Simulation summary

A silicon substitutional on aluminum paired with a calcium substitutional on aluminum in AlN (charge +1, spin 1/2, about C1 symmetry, nucleus: Ca with 5 N at 2.17 to 2.88 Å, part of the defect, 2.22 Å from the atom with the most spin) was studied in DD-PBE0 on HSE06 geometries, where its ⁴³Ca quadrupolar coupling constant C_Q equals -3.16 MHz and its ∫(ρ↑ − ρ↓) dV over the atom's Voronoi cell equals 0.048 electrons.
A calcium substitutional on aluminum in sapphire (Al2O3) (charge +1, spin 1, about C1 symmetry, nucleus: Ca with 6 O at 2.08 to 2.29 Å, part of the defect, 4.08 Å from the atom with the most spin) was studied in DFT-HSE06, where its ⁴³Ca quadrupolar coupling constant C_Q equals 4.39 MHz, its asymmetry of the EFG tensor equals 0.50, its ∫(ρ↑ − ρ↓) dV over the atom's Voronoi cell equals 0.028 electrons, its local s-channel spin population (PAW-sphere projection) equals 0.007 electrons, its local p-channel spin population (PAW-sphere projection) equals 0.011 electrons and its d-orbital spin population in the atom's PAW sphere equals 0.014 electrons.